Task: estimate the LDA result for B_i× in hexagonal ordered Hf0.5Ti0.5N (space group P-6m2, hexagonal) (36-atom cell).
Answer: density of states within about 0.4 eV of the Fermi level 0.307 states/eV per atom

Q: What does PBEsol give for a (110) slab of cubic CuSe (space group F-43m, cubic) (9.6 Å film)?
A: The mean distance to the nearest neighbour is 2.322 Å, the distance between the film's outermost nuclei is 7.820 Å and the shortest distance between two atoms is 2.309 Å.

Q: What does PBEsol give for a (110) slab of tetragonal TaTiC2 (space group P4/mmm, tetragonal) (8.8 Å film) (remark: doubtful: it includes the strain energy of another functional's geometry)?
A: The surface energy is 1.81 J/m².

Q: What does LDA give for a (100) slab of monoclinic GaAlO3 (11.8 Å film)?
A: The electron affinity is 4.46 eV.

Task: estimate the rVV10 result for V_W× (next to 1 Se, 5 Te and 2 W) in monoclinic ordered W0.5Mo0.5Se0.25Te1.75 (space group Pm, monoclinic) (24-atom cell).
Answer: density of states within about 0.4 eV of the Fermi level 0.477 states/eV per atom

Task: estimate the PBEsol result for a neutral Al vacancy (next to 3 As and 1 P) in Al2PAs (space group R3m) (52-atom cell) (remark: doubtful).
Answer: net spin moment of the cell 1.032 μB

Task: estimate the PBE result for Pt2Ga3 (space group P-3m1).
Answer: density of states within about 0.4 eV of the Fermi level 0.228 states/eV per atom

Task: estimate the PBEsol result for V_Si× (site 4 of 6) in orthorhombic ordered Hf0.25Zr0.25Ti0.5Si2 (space group Amm2, orthorhombic) (36-atom cell, from the pure elements).
Answer: defect formation energy 1.70 eV

Task: estimate the r2SCAN+D3(BJ)-ATM result for Al_In× in cubic ordered Al0.25In0.75P (space group P-43m, cubic) (32-atom cell, from the pure elements).
Answer: defect formation energy -0.66 eV

Q: What does HSE06 give for a (11-20) slab of trigonal SnGe2SeTe2 (space group P3m1, trigonal) (8.3 Å film)?
A: The ionization potential is 4.93 eV.

Task: estimate the RPBE result for a sheet of alpha-TiNBr (space group Pmmn, orthorhombic) (2 layers).
Answer: ionization potential 5.98 eV

Q: What does optB88-vdW give for a sheet of hexagonal WS2 (space group P6_3/mmc, hexagonal) (1 layer)?
A: The mean electron mass is 0.32 electron masses.